DFT results

* SiO₂(101) surface in the α-cristobalite phase with a silanol number of 4.9 OH/nm² (single silanols), etch step (*O)3SiH + HF(g) → (*O)2SiHF + *OH (HF breaking the Si-O back bond), cell area 1.63 nm²: HSE06-D3(BJ)//r²SCAN+rVV10 with a ωB97M-V cluster correction (remark: r2SCAN+rVV10 missed its lab check on barriers) activation energy from the adsorbed state 1.53 eV, relative TS energy (separated reactants = 0) 0.89 eV, Ea,rev 0.84 eV
* a-Al₂O₃ with a surface OH coverage of 7.2 per nm², reaction C6H6N* + H* → aniline at a full inhibitor layer of aniline (bound by aniline + OH* → C6H6N* + H2O; 4.5 per nm²), surface cell area 1.11 nm²: r²SCAN+rVV10 (remark: this method missed its lab check on layers' densities and losses; one patch of a glass that a learned potential made; the slab has a lower form) energy barrier to reaction 0.21 eV, reaction energy to the adsorbed products -0.53 eV, ΔE_rxn to the separated products 1.11 eV, E_des of the gaseous product 1.64 eV
* Si(111) with one H on each top Si atom, etch step (*Si)SiH2F → *SiH + SiHF(g) (SiHF leaving), 1.15 nm² supercell: ωB97M-V//r²SCAN+rVV10 with a CCSD(T) cluster correction (remark: r2SCAN+rVV10 missed its lab check on barriers; the products lie above the transition state; the saddle covers only part of the step; the saddle may be that of another motion) kinetic barrier 2.01 eV, overall energy barrier, desorption included (largest energy rise from any state to any later state) 2.32 eV
* amorphous Si₃N₄ surface with 4.3 NH₂ nm⁻² and 4.3 NH nm⁻², reaction Mo(MeCp)(CO)2(NO) → Mo(MeCp)(CO)(NO)* + CO (Mo(MeCp)(CO)2(NO) = dicarbonyl(methylcyclopentadienyl)(nitrosyl)molybdenum), surface cell area 1.16 nm²: r²SCAN+rVV10 (remark: this method missed its lab check on barriers; its edge-sharing tetrahedra may be unusually reactive; one patch of a glass that a learned potential made; the slab has a lower form) activation barrier from the adsorbed state 1.27 eV, ETS − E(separated reactants) 0.40 eV
* bare silicon (001) wafer surface, 2×1 reconstructed, reaction AsH3(g) → AsH2* + H* (dissociative adsorption; AsH2 goes to the Si atom and H to the Ge atom) at neighbouring atoms of two dimers in one row (bare Si and bare Ge), 2.36 nm² supercell: RPBE//r²SCAN+rVV10 (remark: r2SCAN+rVV10 missed its lab check on barriers; a state with two lone dangling bonds may have a lower, spin-polarized form) activation energy from the adsorbed state 0.42 eV, saddle-point energy relative to the separated reactants 0.04 eV, Ea,rev 1.09 eV
* amorphous HfO2 with 6.7 OH per nm², reaction HfCp2Cl2 → HfC10H10Cl* + Cl* (HfCp2Cl2 = dichlorobis(cyclopentadienyl)hafnium), 1.19 nm² cell: HSE06-D3(BJ)//r²SCAN+rVV10 (remark: r2SCAN+rVV10 missed its lab check on barriers; one patch of a glass that a learned potential made; the saddle covers only part of the step) activation barrier from the adsorbed state 1.33 eV, ETS − E(separated reactants) -0.37 eV
* bare TiN(100), reaction Hacac → C5H7O2* + H* (by C-H scission, with the H going to the surface's N; Hacac = acetylacetone (enol)), 1.16 nm² cell: optB88-vdW//r²SCAN+rVV10 (remark: r2SCAN+rVV10 missed its lab check on barriers) activation barrier from the adsorbed state 1.43 eV, ETS − E(separated reactants) -0.52 eV
* pristine Cu(111), reaction EtSH → SH* + C2H5* (EtSH = ethanethiol), surface cell area 0.88 nm²: r²SCAN+rVV10 (remark: this method missed its lab check on barriers) activation barrier from the adsorbed state 0.97 eV, ETS − E(separated reactants) 0.04 eV
* uncovered β-Ga₂O₃(010), reaction Hf(NMe2)4 → Hf(NMe2)3* + NMe2* (dissociative adsorption), 1.37 nm² supercell: RPBE//r²SCAN+rVV10 (remark: r2SCAN+rVV10 missed its lab check on barriers; a lower path may exist; the saddle may be that of another motion) activation energy from the adsorbed state 0.10 eV, saddle-point energy relative to the separated reactants -1.15 eV, Ea,rev 1.89 eV
* H-covered Si(001)-2×1, strained by +1.5% in its plane, reaction C (second layer) + Si (top layer) → C (top layer) + Si (second layer) (direct exchange between the top two layers; the two bonded atoms swap places directly, with no adatom or vacancy to help), 2.44 nm² cell: HSE06-D3(BJ)//r²SCAN+rVV10 (remark: not checked against measurements) ΔE‡ 3.01 eV, Ea,rev 3.63 eV
* amorphous WO3 with 4.1 OH per nm² (a model of tungsten's native oxide), reaction HfCp2Me2 → Hf(C5H5)2Me* + Me* (HfCp2Me2 = bis(cyclopentadienyl)dimethylhafnium), 1.46 nm² cell: rev-vdW-DF2//r²SCAN+rVV10 (remark: r2SCAN+rVV10 missed its lab check on barriers; one patch of a glass that a learned potential made) activation barrier from the adsorbed state 0.62 eV, ETS − E(separated reactants) -0.21 eV
* bare Mo(110), reaction SiPh(OMe)3 → C9H13O3Si* + H* (by C-H scission; SiPh(OMe)3 = trimethoxy(phenyl)silane), 1.12 nm² cell: r²SCAN+rVV10 (remark: this method missed its lab check on barriers; crowded by its periodic images) activation barrier from the adsorbed state 0.86 eV, ETS − E(separated reactants) -3.63 eV
* fluorinated bixbyite In2O3(111), with 3.4 F per nm², ligand transfer F* + Al(CH3)3 → CH3* + AlF(CH3)2, which hands CH3 to a top In atom (originally bonded to 3 O and 3 F), 1.78 nm² cell: RPBE//r²SCAN+rVV10 (remark: r2SCAN+rVV10 missed its lab check on barriers; a higher saddle may lie on the way) activation energy from the adsorbed state 0.82 eV, transition-state energy vs. reactants at infinite separation 0.57 eV, Ea,rev (from the adsorbed products) 1.77 eV, overall energy barrier, desorption included (largest energy rise from any state to any later state) 1.17 eV
* amorphous AlOF, ligand transfer F* + Hacac → acac* + HF, which hands acac to a top Al atom (originally bonded to 4 F and 2 O), 1.39 nm² supercell: r²SCAN+rVV10 (remark: this method missed its lab check on barriers; a higher saddle may lie on the way; a lower path may exist; one site of one small amorphous model; the barrier may be largely the molecule's release from another site; the starting site has a lower form) activation energy from the adsorbed state 2.10 eV, transition-state energy vs. reactants at infinite separation 0.67 eV
* wz-CoO(0001) with 5.7 bridging OH nm⁻², as a model of the native oxide on cobalt, reaction BuSH → SBu* + H* (by S-H scission; BuSH = butanethiol), surface cell area 1.40 nm²: HSE06-D3(BJ)//r²SCAN+rVV10 (remark: r2SCAN+rVV10 missed its lab check on barriers; a lower path may exist; an unconfirmed saddle; includes a rearrangement of the surface) activation barrier from the adsorbed state 0.23 eV
* pristine Co(0001) surface, reaction MoO2Cl* → MoO2* + Cl* (further dissociation; following MoO2Cl2 → MoO2Cl* + Cl*; the grafted Mo is bonded to four Co of the surface), 0.84 nm² supercell: RPBE//r²SCAN+rVV10 (remark: not checked against measurements) ΔE‡ 0.81 eV, Ea,rev 0.05 eV
* bare WC(0001), ending in W, etch step SF6(g) → 3 F (each on 1 W) + SF3 (near the surface, with no covalent bond to it), where the SF3 is held as a cation (SF6 breaking its S-F bond), 0.88 nm² supercell: rev-vdW-DF2//r²SCAN+rVV10 (remark: not checked against measurements) activation energy from the adsorbed state -0.01 eV, transition-state energy vs. reactants at infinite separation -0.21 eV, reverse reaction barrier 3.96 eV, overall barrier (largest rise from any state to a later one) 0.00 eV
* otherwise clean GaAs(001) with the β2(2×4) reconstruction, reaction AsH2* → AsH* + H* (decomposition of an adsorbed fragment; the group's H moves to a surface As atom that is three or more bonds from its site, and its As atom bonds to a surface Ga atom that is two bonds from its site) at a threefold atom at the trench's edge and the dimer atom that it bears (Ga-AsH2 and As-H), 2.55 nm² supercell: HSE06-D3(BJ)//r²SCAN+rVV10 (remark: r2SCAN+rVV10 missed its lab check on barriers) ΔE‡ 1.35 eV, Ea,rev 0.83 eV
* Cl-covered Ge(111), reaction SiH4(g) + Cl* → SiH3* + HCl(g) (exchange with a surface group; the two bonds swap partners) at a surface Ge atom, 1.25 nm² cell: HSE06-D3(BJ)//r²SCAN+rVV10 (remark: not checked against measurements) activation energy from the adsorbed state 2.40 eV, saddle-point energy relative to the separated reactants 2.22 eV, activation energy of the reverse reaction starting from the adsorbed products 2.40 eV, overall activation energy, largest rise from any state to a later one, with desorption included 2.40 eV
* pristine Ru(0001), reaction CHO2* + H2 → HCOOH + H* at a full inhibitor layer of HCOOH (bound by HCOOH → CHO2* + ½ H2; 7.6 per nm²), surface cell area 1.57 nm²: r²SCAN+rVV10 (remark: this method missed its lab check on layers' densities and losses) activation barrier from the adsorbed state 0.93 eV, ETS − E(separated reactants) 0.53 eV, reaction energy with the products still adsorbed, referenced to the separated reactants 0.50 eV, energy of the separated products relative to the separated reactants 1.07 eV, E_des of the gaseous product 0.57 eV
* AlN(0001) with 3/4 ML NH₂ and 1/4 ML NH₃ on the top-layer Al atoms, reaction N-H* + HfCp2Me2 → N-Hf(C5H5)2Me* + CH4 (HfCp2Me2 = bis(cyclopentadienyl)dimethylhafnium), surface cell area 1.00 nm²: HSE06-D3(BJ)//r²SCAN+rVV10 (remark: r2SCAN+rVV10 missed its lab check on barriers; a higher saddle may lie on the way; an approximate top, which may be no true saddle; the polar slab has an unscreened field; the saddle may be that of another motion) activation barrier from the adsorbed state 2.41 eV, ETS − E(separated reactants) 1.67 eV
* model native oxide of Cu: Cu₂O(100), bridging OH coverage 5.6 per nm², reaction butanal → C4H7O* + H* (by C-H scission), surface cell area 1.43 nm²: r²SCAN+rVV10 (remark: this method missed its lab check on barriers) activation barrier from the adsorbed state 1.45 eV, ETS − E(separated reactants) 0.70 eV
* pristine Ir(111) surface, reaction N2H4 → NHNH2* + H* (dissociative adsorption), 1.02 nm² supercell: rev-vdW-DF2//r²SCAN+rVV10 (remark: r2SCAN+rVV10 missed its lab check on barriers) activation energy from the adsorbed state 0.71 eV, saddle-point energy relative to the separated reactants -0.88 eV, Ea,rev 0.56 eV
* a-As₂Se₃, reaction As-Se + H2O → As-OH + H-Se of one molecule with one As-Se bond, one site chosen for a low-lying TS, d(As–Se) = 2.52 Å, ∠As–Se–As = 87°, 3 Se on the attacked As, 2 As on the leaving Se: PBE0-D3(BJ) on r²SCAN+rVV10 geometries (remark: barely checked against measurements; a learned potential made the glass; probably about 0.2 eV too low, to judge by coupled cluster on molecules) E_act with respect to the molecule's most favorable state next to the bond 0.71 eV
* a-InGaZnO₄, reaction In-O + H2O → In-OH + H-O of one molecule with one In-O bond, at one 2.13 Å bond chosen for a low-lying TS, where the attacked In has 5 O neighbors and the leaving O has 1 Ga and 2 In, at 94° and 120° to the bond: PBE0-D3(BJ) on r²SCAN+rVV10 geometries (remark: barely checked against measurements; a learned potential made the glass; other bonds change too; probably about 0.2 eV too low, to judge by coupled cluster on molecules; the search is unsure in glasses with a metal; includes the molecule's move from another atom, where it may react more easily; the attacked bond doesn't fully break) E_act with respect to the molecule's most favorable state next to the bond 0.70 eV
* α-AlF₃(011̄2) with an added AlF₃ monomer, ligand transfer F* + SiHCl(CH3)2 → Cl* + SiHF(CH3)2, which hands Cl to the added Al atom (originally bonded to 5 F), 1.92 nm² supercell: r²SCAN+rVV10 (remark: this method missed its lab check on barriers) activation energy from the adsorbed state 1.34 eV, transition-state energy vs. reactants at infinite separation 0.24 eV, Ea,rev (from the adsorbed products) 0.40 eV
* hydroxylated monoclinic ZrO2(-111), with 4.5 bridging OH per nm², reaction O-H* + Ru(chd)(CO)3 → O-Ru(CO)3(chd·H)* (Ru(chd)(CO)3 = tricarbonyl(1,3-cyclohexadiene)ruthenium), 1.33 nm² cell: rev-vdW-DF2//r²SCAN+rVV10 (remark: r2SCAN+rVV10 missed its lab check on barriers; a lower path may exist) activation barrier from the adsorbed state 2.02 eV, ETS − E(separated reactants) 1.36 eV